Within optB86b-vdW, HfZrTa2N2 in Imma (remark: doubtful: it includes the strain energy of another functional's geometry) is found to have an E_mix (ref. ZrTaN and HfTaN, both P4/nmm) of 1.281 meV per atom.